Crystal	Space group	System	Theory	Remark	Result
Cu1 Ge1 Sr2	R3m	-	LAK	-	DOS near E_F (about ±0.2 eV) 0.611 states/eV per atom; mean magnitude of the group velocity on the Fermi surface 3.662 10⁵ m/s
Co4FeNi3	Im-3m	-	r²SCAN	-	DOS near E_F (about ±0.2 eV) 0.875 states/eV per atom; spin polarisation near the Fermi level -69.86 %; largest local spin magnetic moment μ_spin 2.998 Bohr magnetons
Y3Ru2Cd	P4/mmm	-	GGA-PBEsol	-	DOS near E_F (about ±0.2 eV) 0.652 states/eV per atom; Voigt–Reuss–Hill shear modulus 34.91 GPa; E_VRH 92.52 GPa; elastic tensor component C11 160.5 GPa; elastic tensor component C12 64.44 GPa; elastic tensor component C13 62.81 GPa
Ca1 Cs2 Se2	Ibam	-	GGA-PBEsol	-	hole conductivity effective mass (directional harmonic mean) 1.042 m0; Voigt–Reuss–Hill shear modulus 5.38 GPa; E_VRH 14.65 GPa; ν_H 0.361; polycrystalline longitudinal sound velocity 2.547 km/s
C5 Si4 Ti1	I-4	+3.6% biaxial strain in the (001) plane	GGA-PBEsol	-	static k value 14.7
L12 TiIr3	Pm-3m	at 20 GPa	OFR2	-	DOS near E_F (about ±0.2 eV) 0.621 states/eV per atom; mean magnitude of the group velocity on the Fermi surface 5.154 10⁵ m/s
Cl1 Sb1 Sr4 Te2	I4/mmm	-	r2SCAN+D4	-	calculated smallest valence-to-conduction band gap at the same k-point 1.414 eV
Ti3V3MoW2Co3	Imm2	-	SevenNet-0 (machine-learned potential)	-	enthalpy of formation -0.20 eV/atom
F2 Te1 Th1	Pmmn	-	GGA-PBEsol	doubtful	ε_∞ (isotropic average) 8.025; n_∞ (orientational average) 2.833
Au1 Ba2 Cu1 O4	C2/m	-	SevenNet-l3i5 (machine-learned potential)	-	bulk modulus B_0 72 GPa
Au4 Br3 F1 Se4	P1	-	r²SCAN	-	enthalpy of formation -0.32 eV/atom
Ge7 Pb1 Si1 Sn1	Cm	-	r²SCAN	-	mass per unit volume 5.675 g/cm^3; mean distance to the closest neighbouring atom 2.479 Å; a-axis lattice constant 21.60 Å; b-axis length 4.139 Å; lattice constant c 5.864 Å; β (conventional cell) 105.7 degrees